Li2O (lithium oxide) [Pnma, #62], (001) surface plane, 5.8 Å thin film; HSE12s; computed lowest direct band-gap energy E_dir 3.759 eV
(100) Mg2Zn3Se5 surface [I-4m2, #119], 8.1 Å thin film; r2SCAN+D3(BJ)-ATM; computed lowest direct band-gap energy E_dir 2.679 eV
(001) CdGa2SnO6 surface [C2/c, #15], 5.5 Å thin film; r2SCAN meta-GGA; computed lowest direct band-gap energy E_dir 1.897 eV
(001) CsTl2NbTe4 surface [I-42m, #121], 4.5 Å thin film; HSE06 hybrid DFT; computed lowest direct band-gap energy E_dir 2.631 eV
(110) Rb2Te5 surface [C2/m, #12], 6.7 Å thin film; r2SCAN meta-GGA; computed lowest direct band-gap energy E_dir 1.377 eV
(010) MgHg4Te5 surface [R3m, #160], 4.6 Å thin film; HISS; computed lowest direct band-gap energy E_dir 2.431 eV
CsKNa2Te2 [P-3m1, #164]; GGA-PBEsol; computed lowest direct band-gap energy E_dir 1.916 eV
(010) YO2 surface [C2/m, #12], 5.6 Å thin film; HSE06 hybrid DFT; computed lowest direct band-gap energy E_dir 3.521 eV